Computed values

With r2SCAN meta-GGA, we obtain for the recoil ejection of CuCl from the surface of copper (110) (clean starting surface, added chlorine coverage 8.4 nm⁻²) (whole-group outward normal kick of CuCl (shared ligands counted), surface bonds 7 Cu-Cu + 1 Cu-Cl + 2 Cl-Cu, Cu depth 1.82 Å below the highest atom, 0.72 nm² cell at 0 K) a mean length of its Cu-Cu bonds to the surface before the kick of 2.53 Å, a Cu–Cl distance (bond to the surface, before recoil) of 2.33 Å, a mean length of its Cl–Cu bonds with the surface prior to the kick of 2.56 Å, a Cu-Cl bond length within the group before the kick of 2.32 Å, a group Bader charge q<sub>Bader</sub> before recoil of -0.21 e and a net atomic charge from Bader analysis of the Cu atom about to be kicked of 0.30 e.